According to r2SCAN, Rh(Hf) in monoclinic hafnium oxide (No. 14) (N↑ − N↓ equivalent to 1 μB at q = 0 and 0 μB at q = -1) (remark: the host also self-traps holes; such values missed their lab check) has an emission width at 0 K (hole capture at charge -1) of 0.45 eV.
According to HISS, Pt(Si) in β-silicon nitride (No. 176) (N↑ − N↓ equivalent to 0 μB at q = -2 and 1 μB at q = -3) (remark: the spin is unsure; such values missed their lab check) has an emission width at 0 K (electron capture at charge -2) of 0.44 eV and an emission width at 0 K (hole capture at charge -3) of 0.46 eV.
According to HSE06, F(i)-H(i) in α-quartz silica (N↑ − N↓ equivalent to 1 μB at q = -1 and 0 μB at q = -2) (remark: one charge is never the lowest (negative U); the pair isn't bound at some charges; such values missed their lab check) has an emission width at 0 K (hole capture at charge -2) of 0.68 eV.
According to HSE06, Ir(Ga) in alpha-gallium nitride (N↑ − N↓ equivalent to 0 μB at q = +2 and 1 μB at q = +1) (remark: such values missed their lab check) has an emission width at 0 K (electron capture at charge +2) of 0.43 eV and an emission width at 0 K (hole capture at charge +1) of 0.41 eV.
At the DD-r2SCAN level, Ir(Al) in sapphire (alumina) (N↑ − N↓ equivalent to 1 μB at q = -1 and 2 μB at q = -2) (remark: one charge is never the lowest (negative U); the spin is unsure; such values missed their lab check) shows an emission width at 0 K (hole capture at charge -2) of 0.69 eV.
At the r2SCAN level, Fe(i) in 4H-silicon carbide (No. 186) (N↑ − N↓ equivalent to 1 μB at q = -1 and 0 μB at q = -2) (remark: such values missed their lab check) shows an emission width at 0 K (hole capture at charge -2) of 0.37 eV.
According to HISS, Ge(Zr) in m-zirconia (N↑ − N↓ equivalent to 0 μB at q = 0 and 1 μB at q = -1) (remark: one charge is never the lowest (negative U); the host also self-traps holes; such values missed their lab check) has an emission width at 0 K (hole capture at charge -1) of 0.49 eV.
At the HISS level, Y(Al)-V(Al) in wurtzite aluminum nitride (total spin moment of 2 μB in the +1 charge state and 3 μB in the 0 charge state, with a metastable structure in the 0 charge state) (remark: the same atoms are lower as another defect; a lower electronic state was found; such values missed their lab check) shows an emission width at 0 K (electron capture at charge +1) of 0.60 eV and an emission width at 0 K (hole capture at charge 0) of 0.63 eV.
At the r2SCAN level, N(Si) in c-silicon (N↑ − N↓ equivalent to 1 μB at q = 0 and 0 μB at q = -1) (remark: such values missed their lab check) shows an emission width at 0 K (hole capture at charge -1) of 0.18 eV.
At the HISS level, N(O)-V(O) in IGZO (No. 10) (cation-ordered structure, O site coordinated by 2 Ga + 2 Zn (mean distance 1.99 Å) and O site coordinated by 2 Ga + 2 Zn (mean distance 2.03 Å), total magnetic moment 1 μB for q = 0 and 0 μB for q = -1) (remark: one charge is never the lowest (negative U); such values missed their lab check) shows an emission width at 0 K (hole capture at charge -1) of 0.46 eV.
According to DD-r2SCAN, interstitial H in C (Fd-3m) (net spin 0 μB at charge +1 and 1 μB at charge 0) (remark: such values missed their lab check) has an emission width at 0 K (electron capture at charge +1) of 0.82 eV and an emission width at 0 K (hole capture at charge 0) of 0.16 eV.
According to HISS, Fe on Ga's site in beta-Ga2O3 (C2/m) (on the Ga site with 6 O neighbours at a mean 2.00 Å, net spin 4 μB at charge +1 and 5 μB at charge 0) (remark: the spin is unsure; such values missed their lab check) has an emission width at 0 K (electron capture at charge +1) of 0.63 eV.
According to HISS, Au(Ge) in diamond-cubic germanium (N↑ − N↓ equivalent to 0 μB at q = +1 and 1 μB at q = 0) (remark: the spin is unsure; such values missed their lab check) has an emission width at 0 K (electron capture at charge +1) of 0.07 eV.